| Crystal | Space group | System | lab value | Theory | Remark | Result |
|---|---|---|---|---|---|---|
| BiGaSe | R-3m, rhombohedral | - | - | rev-vdW-DF2 | - | volume per atom 26.0 Å³/atom |
| ordered In0.5Ga2.5BN4 | R3m, rhombohedral | - | - | DFT-r2SCAN | - | volume per atom 10.6 Å³/atom |
| PdCu4 | C2/m | - | - | EAM (force field) | - | lowest ω_opt(Γ) (< 0 if imaginary) 106.4 1/cm |
| AgFePd2 | P4/mmm, tetragonal | - | - | r²SCAN+rVV10 | doubtful: it relaxed to a cell whose proportions differ from the given one's by over 8% | net magnetic moment μ 0.97 μ_B/atom |
| Co3FeY2 | R-3m, rhombohedral | - | - | PET-OMat-S (machine-learned potential) | - | G_Hill 31.01 GPa; Young's modulus E in the Hill approximation 84.27 GPa; single-crystal elastic constant C11 139.1 GPa; single-crystal elastic constant C12 78.28 GPa; single-crystal elastic constant C13 79.85 GPa; single-crystal elastic constant C33 141.7 GPa |
| LiNbPtZn | F-43m, cubic | - | - | LAK | - | directionally averaged hole effective mass (harmonic mean) 0.265 m0 |
| HfTaSnSe6 | Cm | - | - | r²SCAN-L | doubtful: it includes the strain energy of another functional's geometry | ΔH_f -0.89 eV/atom |
| Cr2S6Ti | C2/m, monoclinic | -1.5% uniaxial strain along [010] | - | TASK | - | D(E) averaged from about 0.2 eV below to about 0.2 eV above E_F 0.369 states/eV per atom; spin polarisation in the vicinity of the Fermi level 55.68 %; largest single-site spin moment (m_max) 3.000 Bohr magnetons |
| IrLiNbTl | F-43m, cubic | on the lattice of LiNbIrAl | - | DFT-r2SCAN | - | single-crystal elastic constant C44 121.5 GPa; Hill-averaged Poisson ratio 0.361; polycrystalline longitudinal elastic wave velocity v_l 5.164 km/s; polycrystalline transverse sound velocity 2.408 km/s; Debye temperature from elastic constants 331.2 K |
| ordered Si0.5Sn0.5 | I-4, tetragonal | - | - | DFT-PBEsol | doubtful | CBM effective mass 0.26 m0 |
| C4MoSi2Ta | P3m1, trigonal | P3m1 order with 20% unlike pairs | - | DFT-r2SCAN | - | D(E) averaged from about 0.4 eV below to about 0.4 eV above E_F 0.375 states/eV per atom |
| NbC | Fm-3m | on the lattice of HfC | unstrained NbC (NaCl type, Fm-3m): Debye temperature = 761 K (calorimetric) | MACE-MPA-0 (machine-learned potential) | - | polycrystalline longitudinal elastic wave velocity v_l 7.295 km/s; polycrystalline transverse sound velocity 4.348 km/s; Debye temperature from elastic constants 616.3 K |
| In2Pd | Fm-3m, cubic | - | - | OFR2 | - | volume per atom 21.4 Å³/atom |
| A15 PdV3 | - | +1.5% uniaxial strain along [111] | unstrained PdV3 (Cr3Si type, Pm-3n): a = 4.816 Å | DFT-r2SCAN | - | lattice parameter along the a axis 4.788 Å; mass density 7.844 g/cm3; mean nearest-neighbor separation 2.462 Å; min. V–1NN distance 2.394 Å; maximum distance from V to its first-shell neighbors 2.969 Å; average lateral strain -0.520 % |
| GaNi2S4 | Fd-3m, cubic | - | - | LDA (VWN) | - | D(E) averaged from about 0.4 eV below to about 0.4 eV above E_F 0.681 states/eV per atom |
| ordered Si0.5Ge0.5 | P4_122, tetragonal | - | Si0.5Ge0.5 (alloy, amorphous): optical gap = 1.43 eV (film, hydrogenated a-Si,Ge:H, about 50 at.% Ge, magnetron sputtered, Tauc plot) | DFT-HSE06 | - | computed bandgap energy 0.97 eV |
| O4TiV | Pmc2_1, orthorhombic | +1.5% biaxial strain in the (001) plane, other dimensions held | - | PBEsol+U | - | net magnetic moment μ 0.17 μ_B/atom |
| MnNi2Zr2 | Immm, orthorhombic | - | - | DFT-r2SCAN | - | D(E) averaged from about 0.2 eV below to about 0.2 eV above E_F 0.969 states/eV per atom; spin polarisation in the vicinity of the Fermi level -16.93 %; largest single-site spin moment (m_max) 3.597 Bohr magnetons |
| HfS3Te3Zr2 | Cm, monoclinic | - | - | DFT (LDA) | - | D(E) averaged from about 0.2 eV below to about 0.2 eV above E_F 0.185 states/eV per atom |
| AsGaNi5 | P4/mmm, tetragonal | - | - | DFT-PBEsol | - | bulk modulus 195 GPa |
| Co3La2MnP4 | P-4m2, tetragonal | - | - | HISS | - | computed bandgap energy 0.00 eV |
| SeTe2 | R3m, rhombohedral | +1.2% biaxial strain in the (0001) plane | - | HSE06+D3 | - | volume per atom 31.2 Å³/atom |
| Mn3In2Si | Cmmm | - | - | OFR2 | doubtful: it includes the strain energy of another functional's geometry | ΔH_f 0.05 eV/atom |
| AsC2GaMn4 | P-6m2, hexagonal | - | - | DFT-PBEsol | - | net magnetic moment μ 0.81 μ_B/atom |